Calculated properties

At the M06-2X level, Na5AgAs2S8 (space group No. 6) shows a theoretical electronic band gap of 5.25 eV.
According to DFT-LDA, Zr3Ir2Cu (space group No. 65) (remark: doubtful: it includes the strain energy of another functional's geometry) has a formation enthalpy of -0.60 eV atom⁻¹.
At the PET-MAD-S 1.6 (machine-learned potential) level, NaSrSb (space group No. 194) shows a formation enthalpy of -0.96 eV atom⁻¹.
According to optPBE-vdW, Cs4Pd2Te3Se (space group No. 36) (50% unlike-species pairs, Cm ordering) (remark: doubtful: it includes the strain energy of another functional's geometry) has a relative energy E_rel (reference: Pm ordering) of 2.327 meV atom⁻¹.